Calculated properties

- NbVO4 (space group P21/c): r²SCAN+U shear modulus 102 GPa, Young's modulus 264 GPa
- sodium zinc sulfide Na$_{4}$Zn$_{3}$S$_{5}$ (space group Pnma, No. 62): DFT (r2SCAN) shear modulus 26 GPa, Young's modulus 67 GPa
- barium manganese oxide Ba$_{2}$MnO$_{3}$ (space group C2/c, No. 15): DFT (r2SCAN) shear modulus 40 GPa, Young's modulus 103 GPa
- HgZnSi2P4 (space group I-4): DFT (r2SCAN) shear modulus 52 GPa, Young's modulus 130 GPa
- calcium gallium arsenide Ca$_{5}$Ga$_{2}$As$_{6}$ (space group Pbam, No. 55): DFT (r2SCAN) shear modulus 37 GPa, Young's modulus 91 GPa
- intermetallic Sr$_{2}$Au$_{2}$Sn (space group P4/mbm, No. 127): DFT (r2SCAN) shear modulus 14 GPa, Young's modulus 37 GPa
- AlGe$_{2}$Bi (space group Cc, No. 9): r²SCAN+rVV10 shear modulus 34 GPa, Young's modulus 85 GPa
- Cu2CdSiTe2Se2 (space group Fmm2): DFT (r2SCAN) shear modulus 24 GPa, Young's modulus 64 GPa